[TeO2F2(OH)2]2- (solvent: water), octahedrally coordinated, singlet spin state / B3LYP-D4/C-PCM with no outer waters / O–H bond length of the H with the most positive partial charge: 0.973 angstrom / zero-point vibrational energy: 92.4 kJ mol⁻¹ / number of atoms directly bonded to the tellurium atom: 6
[SnF3(H2O)3]⁺ dissolved in water, octahedrally coordinated, singlet spin state / B3LYP-D4/C-PCM with no outer waters / O–H bond length of the H with the most positive partial charge: 0.977 angstrom / zero-point vibrational energy: 212.7 kJ mol⁻¹ / number of atoms directly bonded to the tin atom: 6
aqueous-phase [RuO(OH)4], distorted square-based pyramidal, singlet spin state / B3LYP-D4/C-PCM with no outer waters / O–H bond length of the H with the most positive partial charge: 0.976 angstrom / zero-point vibrational energy: 158.2 kJ mol⁻¹ / number of atoms directly bonded to the ruthenium atom: 5
[Co(C6H4O2)(OH)(H2O)]⁻ in aqueous solution, distorted tetrahedral, quartet, ligand bound by 2 phenolic O; ligand, in any protonation state: catecholate / B3LYP-D4/C-PCM with no outer waters / O–H bond length of the H with the most positive partial charge: 0.972 angstrom / zero-point vibrational energy: 321.2 kJ mol⁻¹ / number of atoms directly bonded to the cobalt atom: 4
[FeCl(OH)(H2O)4]⁺ dissolved in water, high-spin octahedral, S = 5/2 / B3LYP-D4/C-PCM with no outer waters / O–H bond length of the H with the most positive partial charge: 0.972 angstrom / zero-point vibrational energy: 293.8 kJ mol⁻¹ / number of atoms directly bonded to the iron atom: 6
[Sc(C3H2O4)(H2O)4]⁺ dissolved in water, octahedral, singlet, ligand bound by 2 carboxyl O; ligand, in any protonation state: malonate / B3LYP-D4/C-PCM with no outer waters / O–H bond length of the H with the most positive partial charge: 0.971 angstrom / zero-point vibrational energy: 394.5 kJ mol⁻¹ / number of atoms directly bonded to the scandium atom: 6
aqueous [BF3(H2O)], tetrahedral, singlet / B3LYP-D4/C-PCM with no outer waters / O–H bond length of the H with the most positive partial charge: 0.977 angstrom / zero-point vibrational energy: 99.1 kJ mol⁻¹ / number of atoms directly bonded to the boron atom: 4
aqueous [Pb(SO4)(H2O)3], distorted seesaw, singlet, ligand bound by 1 sulfuryl O; ligand, in any protonation state: sulfate / B3LYP-D4/C-PCM with no outer waters / O–H bond length of the H with the most positive partial charge: 0.971 angstrom / zero-point vibrational energy: 239.0 kJ mol⁻¹ / number of atoms directly bonded to the lead atom: 4
aqueous-phase [Zr(NCS)(OH)3(H2O)2], distorted octahedral, singlet, ligand bound by 1 N; ligand, in any protonation state: thiocyanate / B3LYP-D4/C-PCM with no outer waters / O–H bond length of the H with the most positive partial charge: 0.971 angstrom / zero-point vibrational energy: 245.0 kJ mol⁻¹ / number of atoms directly bonded to the zirconium atom: 6
[TaO(OH)4(H2O)]⁻ in aqueous solution, dist. oct., spin mult. 1 / B3LYP-D4/C-PCM with no outer waters / O–H bond length of the H with the most positive partial charge: 0.970 angstrom / zero-point vibrational energy: 201.5 kJ mol⁻¹ / number of atoms directly bonded to the tantalum atom: 6
[Fe(C4H5NO4)(H2O)3]⁺ dissolved in water, octahedral, sextet, ligand bound by 1 amine N and 2 carboxyl O; ligand, in any protonation state: L-aspartate / B3LYP-D4/C-PCM with no outer waters / O–H bond length of the H with the most positive partial charge: 0.973 angstrom / zero-point vibrational energy: 461.9 kJ mol⁻¹ / number of atoms directly bonded to the iron atom: 6
[In(HP2O7)(OH)(H2O)3]⁻ in aqueous solution, octahedral, singlet, ligand bound by 2 phosphoryl O, protonated at phosphoryl O; ligand, in any protonation state: pyrophosphate / B3LYP-D4/C-PCM with no outer waters / O–H bond length of the H with the most positive partial charge: 0.973 angstrom / zero-point vibrational energy: 337.9 kJ mol⁻¹ / number of atoms directly bonded to the indium atom: 6
aqueous [TiO(OH)3]⁻, tetrahedral, singlet / B3LYP-D4/C-PCM with no outer waters / O–H bond length of the H with the most positive partial charge: 0.968 angstrom / zero-point vibrational energy: 104.2 kJ mol⁻¹ / number of atoms directly bonded to the titanium atom: 4
aqueous [Ca(C2O4)(H2O)6], dodecahedral, singlet, ligand bound by 2 carboxyl O; ligand, in any protonation state: oxalate / B3LYP-D4/C-PCM with no outer waters / O–H bond length of the H with the most positive partial charge: 0.969 angstrom / zero-point vibrational energy: 437.1 kJ mol⁻¹ / number of atoms directly bonded to the calcium atom: 8
dication [Cr(C2H3O2)(H2O)5]²⁺ in water, octahedral, quartet, ligand bound by 1 carboxyl O; ligand, in any protonation state: acetate / B3LYP-D4/C-PCM with no outer waters / O–H bond length of the H with the most positive partial charge: 0.974 angstrom / zero-point vibrational energy: 466.4 kJ mol⁻¹ / number of atoms directly bonded to the chromium atom: 6
aqueous-phase [Ru(OH)2(H2O)4], dist. oct., spin mult. 1 / B3LYP-D4/C-PCM with no outer waters / O–H bond length of the H with the most positive partial charge: 0.971 angstrom / zero-point vibrational energy: 329.1 kJ mol⁻¹ / number of atoms directly bonded to the ruthenium atom: 6